DFT results

Compound & System & Method & Remark & Result \\
\hline
C on S's site beside C on S's site across the layer in free-standing monolayer 2H-MoS2 & - & r²SCAN+rVV10 & such values missed their lab check & (−/2−) level relative to the valence band maximum 1.96 eV; (−/2−) level's depth below the conduction band minimum -0.20 eV; ε(-1/-2) vs. vacuum -4.20 eV \\
amorphous HfO$_2$ capacitor with TaN(001) electrodes and 4.8 excess O atoms per nm² & O atom (bonded to 1 Al at 1.78 Å and 2 Hf at 2.03 to 2.15 Å; bonded to the added Al; 1.7 Å into the amorphous HfO2 from the electrode's outer plane) at Al on Ta's site (in the electrode's outer plane) in a stack & r²SCAN ΔSCF & atoms' shifts narrowly missed their lab check; one small model of the interface; the stack has a lower, rebuilt form & O 1s binding energy shift with respect to the same atom without the defect 0.07 eV \\